Calculated properties

ZnTe:P,Cl ([P] = 10^17.5 cm⁻³, [Cl] = 10^17 cm⁻³) grown at 450 °C with anion share 0.3 by VASP (PBEsol with hybrid band edges) => log10 of the holes per cm³ 17.25, log10 of the compensating charge per cm³ 16.99, supersaturation -0.0147 eV
GeSi:Ga (40% Si, N_Ga = 10^20 cm⁻³, T_growth = 900 °C) by HSE (25% exact exchange in Si, 33% in Ge) defect energies in mass action => log10 of the holes per cm³ 20.00, log10 of the solubility per cm³ 20.40, supersaturation -0.227 eV
Zn-doped (10^19.5 cm⁻³) GaAs alloyed with 50% GaSb and grown at 550 °C with an anion share of 0.3 by VASP (PBEsol with hybrid band edges) => log10 of the holes per cm³ 19.50, log10 of the compensating charge per cm³ 15.09, log10 of the solubility per cm³ 19.58, supersaturation -0.0294 eV
WS₂ with Nb impurities at 10^20.7 cm⁻³, grown at 1100 °C under conditions corresponding to 0.55 on a scale from anion-poor (0) to anion-rich (1) by our DFT code (r²SCAN) => log10 of the holes per cm³ 20.70, supersaturation -0.0198 eV
GaSb with Zn impurities at 10^19.05 cm⁻³, grown at 450 °C under conditions corresponding to 0.6 on a scale from anion-poor (0) to anion-rich (1) by VASP (PBEsol) => log10 of the holes per cm³ 19.15, acceptor level 0.0105 eV, log10 of the compensating charge per cm³ 12.2, supersaturation -0.620 eV
As-doped (10^17.3 cm⁻³) CdTe alloyed with 20% CdSe and grown at 600 °C with an anion share of 0.5 by our DFT code (r²SCAN) => log10 of the holes per cm³ 17.06, acceptor level 0.103 eV, log10 of the solubility per cm³ 18.36, supersaturation -0.338 eV
Be-doped (10^18.75 cm⁻³) GaAs alloyed with 50% GaP and grown at 850 °C with an anion share of 0.5 by our DFT code (r²SCAN) => log10 of the holes per cm³ 18.75, supersaturation -0.773 eV
niobium-doped MoSe₂ with a dopant concentration of 10^20.7 cm⁻³, annealed at 425 °C after growth at 1100 °C, an anion share of 0.3 and a hydrogen partial pressure of 10^−3.5 bar by VASP (PBEsol) => log10 of the holes per cm³ 20.70, acceptor level 0.0840 eV, log10 of the solubility per cm³ 21.13, supersaturation -0.308 eV
SnS, doped with 10^18.6 cm⁻³ Na, grown at 300 °C with anion share 0.9 by VASP (PBEsol with hybrid band edges) => log10 of the holes per cm³ 18.61, acceptor level 0.00140 eV, supersaturation -0.257 eV
zinc-doped GaP with a dopant concentration of 10^17.6 cm⁻³, annealed at 500 °C after growth at 1000 °C, an anion share of 0.4 and a hydrogen partial pressure of 10^−2 bar by HSE (33% exact exchange) defect energies in mass action => log10 of the holes per cm³ 17.52, supersaturation -0.916 eV
4H-SiC with aluminum doping of 10^20.2 cm⁻³ for a growth temperature of 1800 °C and an anion share of 0.8 by VASP (PBEsol) => log10 of the holes per cm³ 19.77, supersaturation -0.111 eV
GaP with Be impurities at 10^17 cm⁻³, grown at 850 °C under conditions corresponding to 0.3 on a scale from anion-poor (0) to anion-rich (1) by VASP (PBEsol with hybrid band edges) => log10 of the holes per cm³ 16.98, log10 of the compensating charge per cm³ 12.05, log10 of the solubility per cm³ 20.02, supersaturation -1.01 eV
InSe, doped with 10^18.31 cm⁻³ Cd, grown at 620 °C with anion share 1 by VASP (PBEsol) => log10 of the holes per cm³ 17.79, log10 of the compensating charge per cm³ 18.14, supersaturation 0.145 eV
CuI with Zn impurities at 10^15 cm⁻³, grown at 250 °C under conditions corresponding to 1 on a scale from anion-poor (0) to anion-rich (1) by HSE (33% exact exchange) defect energies in mass action => log10 of the holes per cm³ 20.69
GaAs with Be impurities at 10^18.8 cm⁻³, grown at 600 °C under conditions corresponding to 0.6 on a scale from anion-poor (0) to anion-rich (1) by our DFT code (r²SCAN) => log10 of the holes per cm³ 18.80, log10 of the solubility per cm³ 20.48, supersaturation -0.676 eV
Si, doped with 10^20.12 cm⁻³ Ga, grown at 1200 °C by our DFT code (r²SCAN) => log10 of the holes per cm³ 20.12, log10 of the compensating charge per cm³ 13.26, supersaturation -0.218 eV
WSe2, doped with 10^17.4 cm⁻³ Ta, grown at 1050 °C with anion share 0.3 by VASP (PBEsol) => log10 of the holes per cm³ 17.28, acceptor level 0.0789 eV, log10 of the solubility per cm³ 21.18, supersaturation -1.58 eV
CuGaSe2, doped with 10^15 cm⁻³ Be, grown at 350 °C with anion share 1 and copper share 0.83 by HSE (33% exact exchange) defect energies with mass action => log10 of the holes per cm³ 17.62, log10 of the compensating charge per cm³ 12.4, supersaturation -0.619 eV
ZnTe with 36% MgTe, doped with 10^18 cm⁻³ P, grown at 750 °C with anion share 0.6 and 10^−1 bar of hydrogen, annealed at 450 °C by VASP (PBEsol with hybrid band edges) => log10 of the holes per cm³ 16.99, supersaturation 0.0878 eV
magnesium-doped GaAs with a dopant concentration of 10^19.6 cm⁻³, annealed at 475 °C after growth at 475 °C, an anion share of 0.5 and a hydrogen partial pressure of 10^−1 bar by our DFT code (r²SCAN) => log10 of the holes per cm³ 19.60, acceptor level 0.0208 eV, log10 of the compensating charge per cm³ 16.43, supersaturation 0.379 eV
CuInSe2, doped with 10^17.2 cm⁻³ Zn, grown at 600 °C with anion share 0.6 and copper share 0.8 by HSE with 33% exact exchange => log10 of the holes per cm³ 17.84, acceptor level 0.0386 eV, supersaturation -0.680 eV
silicon grown at 750 °C under a hydrogen partial pressure of 10^0 bar with gallium and tin concentrations of 10^18.7 and 10^20 cm⁻³ respectively by VASP (PBEsol with hybrid band edges) => log10 of the holes per cm³ 18.57
germanium-doped GaAs with a dopant concentration of 10^16.4 cm⁻³, annealed at 350 °C after growth at 550 °C, an anion share of 0.8 and a hydrogen partial pressure of 10^−3.5 bar by our DFT code (r²SCAN) => log10 of the holes per cm³ 7.925, log10 of the compensating charge per cm³ 16.38, log10 of the solubility per cm³ 18.80, supersaturation -0.459 eV
GaSb incorporating 40% AlSb and 10^19.1 zinc atoms per cm³, grown at 520 °C with anion share 0.5 under a hydrogen pressure of 10^−3 bar and subsequently heat-treated at 350 °C by VASP (PBEsol with hybrid band edges) => log10 of the holes per cm³ 19.10, log10 of the compensating charge per cm³ 14.63, log10 of the solubility per cm³ 19.79, supersaturation -0.241 eV
GaAs with Zn impurities at 10^19.55 cm⁻³, grown at 875 °C under conditions corresponding to 0.45 on a scale from anion-poor (0) to anion-rich (1) by VASP (PBEsol with hybrid band edges) => log10 of the holes per cm³ 19.55, acceptor level 0.0223 eV, log10 of the compensating charge per cm³ 16.82, supersaturation -0.195 eV
MoS₂ with Nb impurities at 10^20.7 cm⁻³, grown at 700 °C under conditions corresponding to 0.7 on a scale from anion-poor (0) to anion-rich (1) by our DFT code (r²SCAN) => log10 of the holes per cm³ 20.70, acceptor level 0.0980 eV, log10 of the solubility per cm³ 20.52, supersaturation 0.105 eV
silicon–germanium containing 25% germanium and 10^20 aluminum atoms/cm³, annealed at 300 °C following growth at 600 °C in a hydrogen ambient of 10^−1 bar by our DFT code (r²SCAN) => log10 of the holes per cm³ 20.00, acceptor level 0.0268 eV, supersaturation 0.290 eV
SnSe, doped with 10^20.03 cm⁻³ Na, grown at 500 °C with anion share 1 by VASP (PBEsol with hybrid band edges) => log10 of the holes per cm³ 20.03, log10 of the compensating charge per cm³ 16.18, supersaturation -0.00893 eV
MoS₂ incorporating 50% WS₂ and 10^20.63 niobium atoms per cm³, grown at 900 °C with anion share 0.75 under a hydrogen pressure of 10^−3.5 bar and subsequently heat-treated at 425 °C by our DFT code (r²SCAN) (remark: hydrogen from H2 or its compound with the anion, whichever gives it the lower chemical potential) => log10 of the holes per cm³ 20.63, acceptor level 0.104 eV, log10 of the solubility per cm³ 20.72, supersaturation -0.0594 eV
Na-doped (10^17.3 cm⁻³) ZnTe alloyed with 32% MgTe and grown at 600 °C with an anion share of 1 by VASP (PBEsol) => log10 of the holes per cm³ 17.51
SiGe:B (20% Ge, N_B = 10^19.15 cm⁻³, T_growth = 700 °C) by VASP (PBEsol with hybrid band edges) => log10 of the holes per cm³ 19.15, acceptor level 0.0233 eV, supersaturation 0.147 eV
Nb-doped (10^19.47 cm⁻³) WSe₂ alloyed with 40% MoSe₂ and grown at 1100 °C with an anion share of 0.6 by VASP (PBEsol) => log10 of the holes per cm³ 19.17, log10 of the solubility per cm³ 21.21, supersaturation -0.980 eV